Simulation summary

We ran ωB97X-D3(BJ) on the transition state for the gas-phase ligand-exchange reaction TiI₄ + SiCl₄ → TiClI₃ + SiCl₃I (reaction path with spin multiplicity 1) and found that its breaking Ti–I bond length is 2.68 Å, its Mayer bond order (MBO) of the Ti–I bond being broken is 0.81, its breaking Si–Cl bond length is 2.27 Å, its Mayer bond order (MBO) of the Si–Cl bond being broken is 0.73, its r(Ti–Cl) for the bond being formed is 2.46 Å and its Mayer bond order of the forming Ti-Cl bond is 0.61.